bare Cu(100), ordered monolayer of the thiol C6HF5S (R-SH → RS* + ½ H2, R = pentafluorophenyl), 3.94 molecules per nm², 2 per cell; rev-vdW-DF2 (remark: this kind of calculation missed its lab check; without the metal adatoms that real thiolates bind; such tilts were far too large); mean tilt angle θ of the tails relative to the surface normal 3 deg